{"compound": "non-crystalline InGaZnO4", "system": "Ga atom (bonded to 5 O; 3.08 Å from the defect) at interstitial H (charge +1; as a hydroxyl; nearest metals Ga at 2.5 Å, In at 2.7 Å, In at 2.8 Å, Ga at 3.1 Å and In at 3.1 Å)", "method": "r2SCAN", "remark": "not checked against measurements; a learned potential made the glass; without the cell's charged background, about 0.2 eV higher per unit of positive charge; with the core hole its sign may differ", "ΔEB(Ga 1s, initial state) with respect to the pristine-film Ga average [eV]": 0.02, "ΔEB(Ga 1s, initial state) with respect to the same site in the defect-free cell [eV]": -0.01}